{"compound": "amorphous phase of InGaZnO₄ (3 K/ps quench)", "system": "O atom (bonded to 1 In, 1 Ga and 1 Zn; 3.39 Å from the defect) at interstitial H (charge +1; as a hydroxyl; nearest metals Ga at 2.3 Å, In at 2.5 Å, In at 2.8 Å, In at 3.1 Å and Zn at 3.2 Å)", "method": "LAK on r2SCAN geometries", "remark": "such values missed their lab check; a learned potential made the glass", "C_Q (e²qQ/h) of ¹⁷O [MHz]": -4.43}